Calculated properties

Q: What does DFT (r2SCAN) give for V_O with added N near the a-Al$_{2}$O$_{3}$/a-InGa$_{3}$Zn$_{2}$O$_{8}$ interface (4.9 Å into the a-InGa$_{3}$Zn$_{2}$O$_{8}$ from interface 1) (remark: one site in one model; shallow levels aren't counted; includes a wider rearrangement of the stack)?
A: The stable charge with the Fermi level at the VBM of amorphous InGa3Zn2O8 is 3 e and the stable charge with the Fermi level at the CBM of amorphous InGa3Zn2O8 is -1 e.

Task: estimate the TASK result for V_O with added N near the a-HfO$_{2}$/a-InGa$_{3}$Zn$_{2}$O$_{8}$ interface (1.0 Å into the a-HfO$_{2}$ from interface 1) (remark: one site in one model; shallow levels aren't counted; includes a wider rearrangement of the stack).
Answer: stable charge with the Fermi level at the VBM of amorphous InGa3Zn2O8 4 e and stable charge with the Fermi level at the CBM of amorphous InGa3Zn2O8 -1 e